First-principles data

[r²SCAN] tetragonal Zn2AlPN4 (space group I-4), (110) surface (remark: may be polar): specific surface energy = 2.47 J/m^2
[r²SCAN] rhombohedral LaYI2Cl4 (space group R32), (01-15) surface: specific surface energy = 0.09 J/m^2
[r²SCAN] Ca3Zn3Te2O12 garnet, (110) surface: specific surface energy = 1.32 J/m^2
[PBEsol] hexagonal Ta2C (space group P63mc), (10-11) surface: specific surface energy = 3.26 J/m^2
[r²SCAN] delta-Pd2Al3, (01-11) surface: specific surface energy = 1.37 J/m^2
[r²SCAN+U+rVV10] Cu(NO3)2 (space group R-3), (11-20) surface: specific surface energy = 0.38 J/m^2
[r²SCAN] triclinic Cu2Se (space group P-1), (001) surface: specific surface energy = 0.05 J/m^2
[r²SCAN+rVV10] cubic TiSn6O8 (space group F-43m), (331) surface: specific surface energy = 0.53 J/m^2